First-principles data

crystal	case	method	remark	segregation energy from a substitutional site in bulk Ru (negative if bound) [eV]
W at the (21-31) twin interface of hcp Ru	solute at the Ru site with the most free volume, 1 atom per 0.93 nm²	r2SCAN	this method missed its lab check	-0.24